Crystal  Case  Functional  Remark  Result
oxygen vacancy with incorporated sulfur near the interface between amorphous HfO₂ and the amorphous InGaZn₄O₇ beneath it  a-InGaZn₄O₇ side of interface 1, d = 0.6 Å  HISS  one site in one model; shallow levels aren't counted; the passivant doesn't stay bonded at the defect; includes a wider rearrangement of the stack; a more oxidized form may be more stable; a charge that is stable in HSE06 wasn't tried in r2SCAN  stable charge with the Fermi level at the VBM of amorphous InGaZn4O7 6 e
C on O's site with added H near the interface of amorphous Al2O3 on amorphous InGaZn4O7  6.6 Å into the amorphous InGaZn4O7 from interface 1  TASK  one site in one model; shallow levels aren't counted; the passivant doesn't stay bonded at the defect; includes a wider rearrangement of the stack; its depth differs with its charge  stable charge with the Fermi level at the VBM of amorphous InGaZn4O7 7 e; stable charge with the Fermi level at the CBM of amorphous InGaZn4O7 -1 e